## (110) Ir1 La1 P1 surface [I41md, #109], 7.3 Å thick film
DFT (PBEsol) results
near-Fermi-level density of states (DOS, window half-width ≈ 0.2 eV): 0.495 states/eV per atom

## (110) Ag1 Li2 Sn1 surface [Fm-3m, #225], 9.2 Å thick film
DFT (PBE) results
near-Fermi-level density of states (DOS, window half-width ≈ 0.2 eV): 0.391 states/eV per atom

## (110) C1 Hf1 N2 Zr2 surface [I4mm, #107], 4.6 Å thick film
DFT (PBE) results
specific surface energy: 1.57 J/m2

## Na2 Ni1 O2 [C2/m, #12], Au_Ni, site fraction 1/7
BLYP results
M_tot per cell: 1 Bohr magnetons
highest spin moment of any atom: 0.373 Bohr magnetons

## S2 Se4 Sn2 V1 [C2/m, #12]
PBE+D3(BJ) results
ΔHf: -0.47 eV per atom

## (110) Al1 Sb1 surface, 15.4 Å thick film
DFT-LDA results
ionization potential: 4.99 eV
experiment: ionisation energy 5.22 eV (single crystal, (110) face, 2e+17 carriers per cm³, 300 K, p-type, photoemission threshold)

## Al2 La1 O6 Y1 [R32, #155], Vac_La[0], vs. pure elements, 40 atoms/cell
PET-OMat-S+D3(BJ) (machine-learned potential) results
defect formation enthalpy ΔHf: 12.99 eV

## (11-20) Mo1 N1 surface [P63/mmc, #194], 5.7 Å thick film
DFT (PBE) results
specific surface energy: 2.21 J/m2